| Crystal | Symmetry | System | Theory | Remark | Result |
|---|---|---|---|---|---|
| H_i near the SiO2/GaN interfaces (polar faces of GaN) | - | 1.6 Å into the amorphous SiO2 from interface 1, the Ga face, (0001), of GaN against SiO2, bonded to 1 O at charge +1, bonded to 1 Ga at charge -1 | HSE | one site in one model; the H stays a proton, with its electrons on the stack's own atoms; this method missed its lab check | disproportionation energy U_eff for 2 D^q → D^(q+1) + D^(q−1), q = 0 -1.13 eV |
| interstitial O at the Σ11 symmetric tilt grain boundary (113)[1-10] in CoSi2 with the fluorite (CaF2) structure | - | one solute per 0.94 nm² of boundary area | r²SCAN | not checked against measurements; it's nearly two separate defects in one place; on the faces it's nearly two separate defects; the host has moments that may be an artifact; the fracture surfaces are metastable | ΔW_sep per solute atom (Rice-Wang), as-cleaved solute site, negative for embrittlement -1.25 eV; ΔW_sep (solute at its as-cleaved surface site) -0.21 J m-2; ΔE_seg,FS of an interstitial solute from bulk CoSi2, no solute repositioning after cleavage (negative if bound) -2.48 eV |
| a single Pt adatom on Al(111) under 3% of biaxial compression | - | - | transition-state theory on r2SCAN+rVV10 | not checked against measurements; the prefactor is assumed, and may be tenfold off | per-path rate constant for adatom exchange with a surface atom at 25 °C 44000 s⁻¹; per-path rate constant for adatom exchange with a surface atom at 100 °C 1.6e+06 s⁻¹; per-path rate constant for adatom exchange with a surface atom at 250 °C 9.4e+07 s⁻¹; per-path rate constant for adatom exchange with a surface atom at 400 °C 9e+08 s⁻¹ |
| the gas-phase protolysis Ir(Me-amd)(CO)2 + HI → IrI(CO)2 + HMe-amd | - | HMe-amd: N,N'-dimethylacetamidine, Me-amd: N,N'-dimethylacetamidinate | ωB97M-V//ωB97X-D3(BJ) | this method missed its lab check on transition metals' reaction enthalpies | ΔH_rxn at 298 K 47.7 kJ/mol; free enthalpy of reaction ΔrG at 100 °C and 1 bar 29.8 kJ/mol; free enthalpy of reaction ΔrG at 200 °C and 1 bar 24.0 kJ/mol; free enthalpy of reaction ΔrG at 300 °C and 1 bar 18.2 kJ/mol; free enthalpy of reaction ΔrG at 400 °C and 1 bar 12.3 kJ/mol |
| hexagonal gallium nitride | - | H-Mn pair (H_i–Mn_Ga), total magnetic moment 3 μB for q = +2 and 4 μB for q = +1 | HISS | the pair isn't bound at some charges; such values missed their lab check | energy released on relaxing charge state +2 from the equilibrium geometry of charge state +1 to its own 0.66 eV; Huang-Rhys parameter for charge state +2, from the relaxed geometry of charge state +1 15; effective vibrational quantum ħΩ at charge +2 along the generalized coordinate Q between charge states +2 and +1 39 meV; energy released on relaxing charge state +1 from the equilibrium geometry of charge state +2 to its own 0.84 eV; Huang-Rhys parameter for charge state +1, from the relaxed geometry of charge state +2 18; effective vibrational quantum ħΩ at charge +1 along the generalized coordinate Q between charge states +2 and +1 42 meV |
| Ge(100)-(2×1):SH,H with one SH and one H per dimer and the SH groups aligned along one side of the row | - | reaction S-H* + WF6 → S-WF5* + HF (first ligand exchange), surface cell area 1.28 nm² | transition-state theory on rev-vdW-DF2//r2SCAN+rVV10 | r2SCAN+rVV10 missed its lab check on barriers | base-10 logarithm of the per-site rate (s⁻¹, per free site) of barrier crossing from the gas at 1 Torr and 100 °C -10.2; base-10 logarithm of the per-site rate (s⁻¹, per free site) of barrier crossing from the gas at 1 Torr and 200 °C -8.0; base-10 logarithm of the per-site rate (s⁻¹, per free site) of barrier crossing from the gas at 1 Torr and 300 °C -6.6; base-10 logarithm of the per-site rate (s⁻¹, per free site) of barrier crossing from the gas at 1 Torr and 400 °C -5.6; log10 of the rate constant in s⁻¹ from the adsorbed state at 100 °C -1.9; log10 of the rate constant in s⁻¹ from the adsorbed state at 200 °C 0.7 |
| amorphous In-Zn oxide (In:Zn = 1:5) | - | Zn atom (bonded to 4 O; 3.01 Å from the defect) at interstitial H (charge +1; as a hydroxyl; nearest metals Zn at 2.3 Å, Zn at 2.4 Å, Zn at 2.6 Å, Zn at 2.7 Å and Zn at 2.8 Å) | r²SCAN | not checked against measurements; a learned potential made the glass; includes a lasting rearrangement of the glass; without the cell's charged background, about 0.2 eV higher per unit of positive charge; with the core hole its sign may differ | initial-state Zn 1s core-level binding energy shift relative to the Zn average in the defect-free film 0.62 eV; change in the atom's initial-state Zn 1s binding energy on introducing the defect 0.13 eV |
| OH-terminated α-quartz SiO2(0001) with 9.7 OH nm⁻² as geminal silanols | - | Si atom (in SiH3; bonded to 3 H, and to O of the surface) of the adsorbed product of the step O-H* + SiH3(NiPr2) → O-SiH3* + HNiPr2, adsorbate coverage of 0.70 per nm² | HSE06 ΔSCF on r2SCAN+rVV10 geometries | its lab check passed, but had no case like this; the product may have lower forms | binding energy Eb of the silicon 2p3/2 level with respect to the vacuum level of the surface without adsorbates (calibrated to one measured line) 107.39 eV; silicon 2p3/2 core-electron binding energy shift (ΔCEBE) from the same level in the substrate -1.35 eV |
| lone Ti atom adsorbed on Ta(110) with both in-plane lattice constants expanded by 1.5% | - | - | r2SCAN+rVV10 | functionals disagree on its spin | adatom–Ta bond length (shortest) at the most stable site 2.63 Å; Δz from the clean surface's topmost atom, at the most stable binding site 1.95 Å; Bader charge at the lowest-energy site 0.52 e; Hirshfeld spin moment (absolute value) of the adsorbed atom at its global-minimum adsorption site 1.60 μ_B |
| wurtzite aluminum nitride | - | Y-Ge pair (YAl–GeAl), defect charge of +1 | r²SCAN | such values missed their lab check, which had only other elements | initial-state Al 2p core-level binding energy shift relative to the pristine crystal for an atom 5.1 Å from the defect center 0.59 eV |
| free-standing (110)-cut membrane of rutile-structured TiO2 (P42/mnm) comprising 6 cationic layers | - | 2×1 cell, bare, doped with 1 N for O and 1 F for O per 38 Å² cell, dopants in the outermost cation layer | LDA on r2SCAN+rVV10 geometries | the same calculation in r2SCAN+rVV10 missed its lab check | ΔE_seg referenced to the centre of the slab (negative favours segregation) -0.412 eV per N |
| initially bare Co(0001), after adsorbing 1.6 H per nm² | - | 0.63 nm² cell | r2SCAN+rVV10 | this method missed its lab check on level shifts | Φ 5.05 eV; ΔΦ relative to the unmodified surface -0.02 eV |
| ZrN (zirconium nitride) | Fm-3m | Ir impurity, chemical potentials bounded by the elemental phases or spontaneous vacancy formation, competing compounds not considered | optB86b-vdW on r2SCAN geometries | the same calculation in r2SCAN missed its lab check | equilibrium activation energy for diffusion by the Zr vacancy mechanism, relative to its most stable site (Zr-rich limit) 7.80 eV; activation energy for N-vacancy-mediated diffusion at equilibrium under Zr-rich conditions, referenced to the most stable site 3.41 eV; activation energy for Zr-vacancy-mediated diffusion at equilibrium under N-rich conditions, referenced to the most stable site 2.50 eV; equilibrium activation energy for diffusion by the N vacancy mechanism, relative to its most stable site (N-rich limit) 9.38 eV |
| clean Si(001)-(2×1) surface | - | band of the Ge-H stretch of GeH2 bonded to C and Si (the lower in wavenumber of 2 such; one mode per cell) at the reacting site after the step GeH3CH3(g) → GeH2CH3* + H* (at the two atoms of one dimer (bare Si and bare Si)), 2.4 nm² supercell | rev-vdW-DF2 | the product may have lower forms | average length of the stretching bonds 1.552 Å |
| β-Si3N4 | P63/m | Ir on Si's site, charge -2, spin 1/2, about C1 symmetry, nucleus: Si with 4 N at 1.66 to 1.78 Å, 2.78 Å from the atom with the most spin | DD-PBE0 on HSE06 geometries | the ground state is unsure; the isotropic part lacks core polarization | Si-29 contact hyperfine constant 8.91 MHz; anisotropic ²⁹Si hyperfine constant b (A∥ = a + 2b) -1.73 MHz |
| rhombohedral LaAlO3 | R-3c | Co on Al's site, in its lowest form at each charge | r²SCAN | a doubtful electronic state; not checked against measurements | ε(+1/0) − Ev 0.67 eV |
| the reaction RuF5* → RuF4* + F* on Al-terminated RuAl(100) precovered with 4.7 C2H5 per nm² | - | 1.07 nm² cell | harmonic transition-state theory on rev-vdW-DF2 | this method missed its lab check on clean surfaces' barriers; the layer rearranges into a higher form than its reference, and a lower one may exist; may be too fast, as any rise to the separated fragments isn't counted | log10 of the reactive uptake coefficient at 300 °C, excluding site blocking by the layer 0.0 |
| MoC (molybdenum monocarbide) | P-6m2 | vacancy-mediated Bi diffusion, substitutional on the C site, paired with a C vacancy, chemical potentials limited by the elemental phases or spontaneous vacancy formation, competing compounds neglected | RPBE on r2SCAN geometries | the same calculation in r2SCAN missed its lab check; diffusion in real samples may be far faster | diffusion activation energy at the equilibrium vacancy concentration under Mo-rich conditions 4.58 eV; diffusion activation energy at the equilibrium vacancy concentration under C-rich conditions 4.95 eV |
| amorphous Ga2O3 | - | O atom (neighbours Ga at 1.86 Å (which has 4 O), Ga at 1.88 Å (3 O), Ga at 1.95 Å (5 O); 2.89 Å from the defect) at an O vacancy holding one H (charge 0; as H on metal; the missing O was bonded to 3 Ga; nearest metals Ga at 1.7 Å, Ga at 2.5 Å, Ga at 2.7 Å, Ga at 3.2 Å and Ga at 3.7 Å) | LAK on r2SCAN geometries | a learned potential made the glass; this form is never the stable one in HSE06 | s-like net spin within the atom's PAW radius 0.009 electrons; p contribution to the atom's net spin in its projector augmented-wave (PAW) sphere 0.050 electrons |
| the aqueous cleavage of the Si-O bond of Si(OSiH3)F2-OSiH3 (a cluster model of SiO2) by H3PO4 | - | 6 further explicit waters, etchant at 1 mol/L, associative path | r2SCAN-D4/SMD//B3LYP-D4 | this method missed its lab check | overall free-energy barrier ΔG‡ (25 °C, largest climb from the reactants or any earlier minimum) 62.4 kJ/mol; decadic logarithm of the Eyring–Polanyi rate per bond in s⁻¹ at 25 °C with etchant at 1 mol dm⁻³ 1.9 |
| bimolecular gas-phase exchange RhH(CO)4 + In(CH3)3 → Rh(CH3)(CO)4 + InH(CH3)2 | - | - | ωB97X-D3(BJ) | - | molar activation entropy from infinitely separated reactants along the singlet reaction path at 1 bar and 298 K -195.9 J/(mol K); zero-point energy correction to the activation enthalpy from separated reactants (singlet pathway) 0.4 kJ/mol |
| MgZnO2 | Pmc21 | Al substitutional on Zn (AlZn), ordered alloy | HSE | a further charge may be stable; this method missed its lab check | most positive stable charge 1 e; minimum stable charge state 0.00 e |
| B diffusion along the Σ5 (001) twist grain boundary in fcc Ir | - | - | RPBE | the same calculation in r2SCAN missed its lab check | diffusion activation energy along [-130], including any defect formation 1.65 eV |
| diffusion of the pair of substitutional Al and a vacancy on Ta sites along the Σ13 (31-40) twin boundary in WC-type TaN | - | - | RPBE | not checked against measurements; not relaxed in its magnetic state | segregation energy relative to the same defect in bulk TaN (negative = favourable) -1.80 eV |